First-principles data

[r2SCAN+rVV10] MnGa₂S₃Te (space group P1), Ti_Ga (site 1 of 2), 1 of 10 replaced (remark: doubtful: it includes the strain energy of another functional's geometry): substitution energy E_sub = -0.82 eV
[DFT-r2SCAN] chromium gallium carbide MAX phase (space group P6₃/mmc), Be_Cr, 1 of 16 replaced (remark: doubtful): lattice parameter along the a axis = 2.875 Å, lattice constant c = 12.60 Å, average of the 3 shortest interatomic distances from the doping site = 1.838 Å, ΔV_atom/V_atom = 3.604 %
[DFT (LDA)] Hf₆InN (space group R-3), P_N, 1 of 4 replaced: DOS within ~0.4 eV of EF = 0.885 states/eV per atom
[DFT-HSE06] BaSe₂S (space group P-42₁m), (100) facet, film 3.5 angstroms in thickness: E_surf = 0.41 J/m^2
[DFT-PBEsol] Ba₂Cu₄Zn₅ (space group C2/m): elastic Debye temperature θD = 227.2 K
[DFT-r2SCAN] Sc₂InGaN₄ (space group R3m), Cd_In, 1 of 4 replaced: lattice parameter along the a axis = 3.175 Å, lattice constant c = 30.88 Å, average of the 6 shortest interatomic distances from the doping site = 2.365 Å, ΔV_atom/V_atom = 0.402 %
[PET-OMat-S (machine-learned potential)] VNbO4 (space group I41/a), (001) surface, 5.1 Å film (remark: doubtful: the cells may differ in a second way, such as a distortion that only some of them made, so their differences needn't come from the stated change): E_surf = 0.55 J/m^2
[DFT-HSE06] ScZnGaO₄ (space group R3m), neutral V_Zn, calculated in a cell of 28 atoms: calculated maximum bandgap in the neighbourhood of the Fermi energy = 2.593 eV, calculated E_gap (HOMO-LUMO) = 1.364 eV, total spin magnetic moment of the cell = 2 Bohr magnetons, largest on-site spin moment = 0.541 Bohr magnetons
[WC] MgAg2Zn (space group P4/mmm): DOS within ~0.4 eV of EF = 0.247 states/eV per atom
[DFT-r2SCAN] K7NbAs4 (space group Pmn21), potassium-site rubidium (3-fold site), 1 of 14 replaced: substitution energy E_sub = 0.05 eV
[DFT-r2SCAN] RuCoNi (space group C2/m), (100) facet, film 20.9 angstroms in thickness: calculated energy band gap = 0.00 eV
[HISS+SOC] In₃Ga₃PSb₅ (space group Cm), neutral P_Sb (site 4 of 5), calculated in a cell of 36 atoms: calculated maximum bandgap in the neighbourhood of the Fermi energy = 0.664 eV, calculated E_gap (HOMO-LUMO) = 0.664 eV